DFT results

| Formula | Symmetry | System | Theory | Remark | Result |
|---|---|---|---|---|---|
| c-silicon | - | interstitial Au atom ($\mathrm{Au_{i}}$), spin-polarized, total moment 0 μB at charge state +1 and 1 μB at charge state 0 | HSE06 | one charge is never the lowest (negative U); such values missed their lab check | relaxation energy (charge +1, from the geometry of charge 0) 0.12 eV |
| Ta(CH$_{3}$)$_{3}$Cl* → Ta(CH$_{3}$)$_{3}$* + Cl* on the Si-terminated TaSi$_{2}$(10$\bar{1}$2) surface | - | - | rev-vdW-DF2 | this method puts whole depositions too far uphill; the surface itself rearranges | reaction energy (each species adsorbed separately) -0.64 eV |
| SiO$_{2}$ (nitrided) on SiC (4H polytype, polar planes) | - | Si atom (bonded to 2 N at 1.79 to 1.82 Å and 2 C at 1.89 to 1.91 Å; 1.4 Å into the 4H-SiC from the interface at the C face (000-1) of 4H-SiC) in a stack | r2SCAN ΔSCF on HSE06 geometries | atoms' shifts narrowly missed their lab check; one small model of the interface; the frozen core made Si's shifts 12% too large in test molecules | core-level Si 2p binding-energy shift (relative to the mean line inside the 4H-SiC) 1.15 eV |
| Al substituting for Hf at the 180° domain wall on (110) in ferroelectric orthorhombic (Pca2_1) HfO$_{2}$ | - | with the tetragonal pattern reversed and the polar layers in register, charge -1, defect at (0, 0, 0) of the non-polar parent's cell, one defect per 73 Å² of wall | r2SCAN+rVV10 | not checked against measurements; uncorrected for its images' field, which can attract the wall | binding energy to the wall (positive if they attract) 0.104 eV; size of its energy difference between the two domains 0.001 eV |
| single Zn interstitial in H-free a-SiOC containing 9% C | - | averaged over the lowest-energy site in each cell | r2SCAN+rVV10 on r2SCAN geometries | not checked against measurements; the glass is a bond-switching model | transition level above valence band (+2/0) 1.68 eV |
| α-Ga2O3 | R-3c | Mg on Ga's site | HSE06 | the host's gap may be too narrow; not checked against measurements | transition level above valence band (+1/-1) 0.85 eV; transition level below conduction band (+1/-1) 3.79 eV |
| gaseous Al(CF3)3 | - | name: tris(trifluoromethyl)aluminium | B2GP-PLYP-D3(BJ)//ωB97X-D3(BJ) | - | vertical ionization energy 12.01 eV |
| amorphous multicomponent oxide with In, Ga and Zn cations in a mole ratio of 5:1:3 | - | O atom (bonded to 2 In and 2 Zn; 3.46 Å from the defect) at an O vacancy (charge 0; the missing O was bonded to 2 In and 2 Zn; nearest metals Zn at 1.7 Å, Zn at 1.8 Å, In at 2.4 Å, In at 2.7 Å and Zn at 2.7 Å) | HSE06 on r2SCAN geometries | such values missed their lab check; a learned potential made the glass; the sign means little, as η is near 1 | quadrupole coupling C_Q of ¹⁷O 1.56 MHz |
| the MnP-type NiSi(010) / about 10 Å of melt-quenched TaN / MnP-type NiSi(010) junction | - | the lowest in energy of 3 small samples, listed from the bottom up, close-packed rows parallel | PBEsol + Landauer transport | the same calculation in r2SCAN missed its lab check on sharp joins of pure metals; a learned potential made the glass | specific resistance 5.12 fΩ m²; mean electron reflection probability 74.7 %; Landauer conductance per area 0.1459 ×10¹⁵ S/m² |
| gaseous Ni(NH2)2 | - | name: diamidonickel | binary-encounter-Bethe (BEB) theory on Hartree-Fock orbitals with an ωB97M-V threshold | not checked against measurements; its ionization threshold is unsure; Hartree-Fock's electronic state may differ from DFT's | total electron-impact ionization cross section at 10 eV 0.128 Å²; total electron-impact ionization cross section at 12 eV 0.603 Å²; total electron-impact ionization cross section at 15 eV 1.44 Å²; total electron-impact ionization cross section at 20 eV 3.01 Å²; total electron-impact ionization cross section at 30 eV 5.33 Å²; total electron-impact ionization cross section at 50 eV 7.48 Å² |
| CH3NCH2O adsorbed on Cu(111) | - | - | rev-vdW-DF2 | - | shortest bond from adsorbate N to surface Cu 1.99 Å; shortest bond from adsorbate O to surface Cu 1.96 Å; longest C-H bond length within the adsorbate 1.11 Å; C-N bond length within the adsorbate 1.47 Å; C-O bond length within the adsorbate 1.40 Å |
| TiAl$_{3}$ (titanium trialuminide) | I4/mmm, No. 139 | (001) facet, D022 structure, 17.1 Å slab, relaxed in the 1×1 cell, cut between atomic planes 2.14 Å apart, with Al outermost on one side and Ti and Al on the other | r2SCAN | r2SCAN probably overstates the clean faces' magnetism | work function (on the side cut with Al outermost) 4.20 eV; work function (on the side cut with Ti and Al outermost) 4.34 eV |